DFT results

Formula & Space group & System & Functional & Result \\
\hline
Sc4ON3 & Pm-3m & - & r2SCAN & surface energy γ of the lowest-energy face in its most stable termination 1.22 J/m^2; work function Φ for the most stable facet and termination 1.67 eV \\
hexagonal Hf$_{3}$KN$_{4}$ & P6$_{3}$/mmc, hexagonal & - & r²SCAN+rVV10 & surface energy γ of the lowest-energy face in its most stable termination 1.10 J/m^2; work function Φ for the most stable facet and termination 3.54 eV \\
orthorhombic In$_{2}$Cu$_{6}$Sc$_{2}$Ba$_{3}$O$_{5}$ & Pmm2, orthorhombic & - & r2SCAN & surface energy γ of the lowest-energy face in its most stable termination 0.47 J/m^2; work function Φ for the most stable facet and termination 1.64 eV \\
rhombohedral Cu$_{2}$Ni$_{2}$CsAs$_{2}$ & R-3m, rhombohedral & - & r2SCAN & surface energy γ of the lowest-energy face in its most stable termination 0.39 J/m^2; work function Φ for the most stable facet and termination 1.49 eV \\
orthorhombic CoW$_{4}$Si$_{2}$ & Cmmm, orthorhombic & element: Si & r2SCAN & surface energy γ of the lowest-energy face in its most stable termination 1.11 J/m^2; work function Φ for the most stable facet and termination 4.82 eV; plan-view Si share of the lowest-surface-energy plane 60 % \\
orthorhombic Ta$_{3}$Ba$_{3}$O$_{10}$ & Cmmm, orthorhombic & - & r2SCAN & surface energy γ of the lowest-energy face in its most stable termination 0.23 J/m^2 \\
Ta3Si & P42/n & - & r2SCAN & surface energy γ of the lowest-energy face in its most stable termination 2.43 J/m^2; plan-view Si share of the lowest-surface-energy plane 33 % \\
tetragonal RuMg$_{2}$Ca$_{2}$O$_{2}$ & I4/mmm, tetragonal & - & r²SCAN+rVV10 & surface energy γ of the lowest-energy face in its most stable termination 0.91 J/m^2 \\